DFT results

SCAN gives SiGe [P-3m1] (biaxially strained by +3% in the (0001) plane, cell otherwise fixed) an E_strain of 25.50 meV atom⁻¹ and a mean biaxial stress (tension positive) of 5.864 GPa. DFT-PBEsol gives cristobalite-type boron arsenate (biaxially strained by +1.5% in the (001) plane, cell otherwise fixed) an E_strain of 1.357 meV atom⁻¹ and a mean biaxial stress (tension positive) of 1.473 GPa. MACE-MPA-0 (machine-learned potential) gives ScGaN2 [P3m1] (under biaxial strain of +2% in the (0001) plane) an E_strain of 5.409 meV atom⁻¹ and a mean biaxial stress (tension positive) of 3.195 GPa. vdW-DF gives antifluorite Na2S [Fm-3m] (+2% biaxial strain in the (001) plane, other dimensions held) an E_strain of 3.882 meV atom⁻¹ and a mean biaxial stress (tension positive) of 1.213 GPa. PBE+D3 gives zinc-blende boron arsenide (uniaxially strained by +3.6% along [111], zero transverse strain) an E_strain of 16.98 meV atom⁻¹ and a σ_uniaxial (tensile > 0) of 10.58 GPa. PET-MAD-S 1.6 (machine-learned potential) gives D022 niobium trialuminide (uniaxially strained by -2% along [110]) an E_strain of 5.823 meV atom⁻¹ and a σ_uniaxial (tensile > 0) of -6.168 GPa. PET-OMAD-S+D3(BJ) (machine-learned potential) gives In2AlN3 [P-3m1] (under +1.5% shear between [0001] and [11-20]) an E_strain of 0.950 meV atom⁻¹ and a τ of 1.853 GPa. DFT-PBE predicts that ScAlN2 [R-3m] (under +2.25% shear between [0001] and [11-20]) has an E_strain of 2.129 meV atom⁻¹ and a τ of 3.080 GPa. PET-OMAD-S (machine-learned potential) gives B2 CoAl [Pm-3m] (-0.5% biaxial strain in the (001) plane) an E_strain of 0.543 meV atom⁻¹ and a mean biaxial stress (tension positive) of -1.513 GPa. MS2 gives GaBP2 [P3m1] (under biaxial strain of +2% in the (0001) plane) an E_strain of 9.597 meV atom⁻¹ and a mean biaxial stress (tension positive) of 4.806 GPa. MEAM (force field) gives Al [Fm-3m] (+1% uniaxial strain along [001]) an E_strain of 0.359 meV atom⁻¹ and a σ_uniaxial (tensile > 0) of 0.694 GPa. DFT-PBEsol predicts that NaZnAs [P4/nmm] (under biaxial strain of -2.25% in the (001) plane) has an E_strain of 7.515 meV atom⁻¹ and a mean biaxial stress (tension positive) of -2.606 GPa. MACE-MPA-0+D3(BJ) (machine-learned potential) predicts that YAlN2 [P3m1] (under biaxial strain of +3% in the (0001) plane) has an E_strain of 13.10 meV atom⁻¹ and a mean biaxial stress (tension positive) of 4.451 GPa. PET-OMAD-S (machine-learned potential) gives rutile germanium dioxide (biaxially strained by +1% in the (001) plane, cell otherwise fixed) an E_strain of 2.609 meV atom⁻¹ and a mean biaxial stress (tension positive) of 4.293 GPa. rigid-ion Morse (force field) predicts that MgZnO2 [P4/mmm] (under biaxial strain of -1.2% in the (001) plane) has an E_strain of 2.968 meV atom⁻¹ and a mean biaxial stress (tension positive) of -4.404 GPa. DFT-PBE gives BaCu2Se2 [I4/mmm] (biaxially strained by -1.5% in the (001) plane, cell otherwise fixed) an E_strain of 4.271 meV atom⁻¹ and a mean biaxial stress (tension positive) of -2.059 GPa. PET-OMat-S (machine-learned potential) predicts that wurtzite indium nitride [P63mc] (under biaxial strain of -0.8% in the (0001) plane) has an E_strain of 1.488 meV atom⁻¹ and a mean biaxial stress (tension positive) of -1.899 GPa. SevenNet-l3i5 (machine-learned potential) predicts that CaZn2Sb2 [P-3m1] (under biaxial strain of -1% in the (0001) plane) has an E_strain of 1.173 meV atom⁻¹ and a mean biaxial stress (tension positive) of -0.718 GPa. PET-OMat-S (machine-learned potential) predicts that TiSi2C3 [I-4m2] (biaxially strained by +3% in the (001) plane, cell otherwise fixed) has an E_strain of 25.39 meV atom⁻¹ and a mean biaxial stress (tension positive) of 11.16 GPa. DFT-r2SCAN gives zinc-blende beryllium selenide (uniaxially strained by +1.5% along [111], zero transverse strain) an E_strain of 1.965 meV atom⁻¹ and a σ_uniaxial (tensile > 0) of 2.510 GPa. GFN1-xTB (tight binding) gives zinc-blende gallium phosphide [F-43m] (biaxially strained by +2.4% in the (001) plane, cell otherwise fixed) an E_strain of 11.87 meV atom⁻¹ and a mean biaxial stress (tension positive) of 3.324 GPa. SevenNet-l3i5+D3(BJ) (machine-learned potential) predicts that 2H-SnS2 [P-3m1] (-2.25% uniaxial strain along [1-100], other dimensions held) has an E_strain of 4.411 meV atom⁻¹ and a σ_uniaxial (tensile > 0) of -2.867 GPa. LAK gives SnSi3 [P3m1] (-1% biaxial strain in the (0001) plane) an E_strain of 2.926 meV atom⁻¹ and a mean biaxial stress (tension positive) of -1.934 GPa. DFT-PBEsol predicts that BeTe [F-43m] (+3.6% biaxial strain in the (110) plane, other dimensions held) has an E_strain of 23.82 meV atom⁻¹ and a mean biaxial stress (tension positive) of 4.679 GPa. DFT-PBEsol predicts that hexagonal lithium peroxide [P63/mmc] (under biaxial strain of +3% in the (11-20) plane) has an E_strain of 6.184 meV atom⁻¹ and a mean biaxial stress (tension positive) of 4.447 GPa. PET-MAD-S 1.6 (machine-learned potential) predicts that InAlN2 [R3m] (under biaxial strain of -1% in the (0001) plane) has an E_strain of 2.984 meV atom⁻¹ and a mean biaxial stress (tension positive) of -3.768 GPa. Stillinger-Weber (force field) gives wurtzite zinc sulfide (uniaxially strained by -3% along [0001]) an E_strain of 4.040 meV atom⁻¹ and a σ_uniaxial (tensile > 0) of -2.314 GPa. Stillinger-Weber (force field) gives wurtzite ZnTe [P63mc] (-1.2% biaxial strain in the (0001) plane) an E_strain of 2.204 meV atom⁻¹ and a mean biaxial stress (tension positive) of -1.053 GPa. revPBE+D3(BJ) predicts that 3C-silicon carbide [F-43m] (uniaxially strained by -2% along [110]) has an E_strain of 6.259 meV atom⁻¹ and a σ_uniaxial (tensile > 0) of -9.930 GPa. DFT-PBEsol predicts that MgO [Fm-3m] (+2% biaxial strain in the (110) plane) has an E_strain of 8.109 meV atom⁻¹ and a mean biaxial stress (tension positive) of 7.140 GPa. PET-OMAD-S (machine-learned potential) gives AgCd [Pm-3m] (+2.4% uniaxial strain along [111], other dimensions held) an E_strain of 4.728 meV atom⁻¹ and a σ_uniaxial (tensile > 0) of 3.311 GPa. MS2 predicts that ScInN2 [P4/mmm] (under +5.4% shear between [001] and [110]) has an E_strain of 14.65 meV atom⁻¹ and a τ of 7.354 GPa.